DFT results

| formula | symmetry | case | method | mean distance to the nearest neighbour [Å] | mean distance from the Sr site to its 7 nearest neighbours [Å] |
|---|---|---|---|---|---|
| Sr2Si3GeO10 | P-1 | on the lattice of Ca2Si3GeO10 | r²SCAN | 1.743 | 2.439 |